First-principles data

Compound; Theory; Remark; log10 of the desorption rate constant in s⁻¹ at 200 °C; log10 of the desorption rate constant in s⁻¹ at 300 °C; log10 of the desorption rate constant in s⁻¹ at 400 °C
BH2Br adsorbed on Mo(110); detailed balance with unit sticking on optB88-vdW//rev-vdW-DF2; "the same calculation in rev-vdW-DF2 missed its lab check on binding energies; some starts fell apart, so it may be short-lived"; -12.4; -7.3; -3.7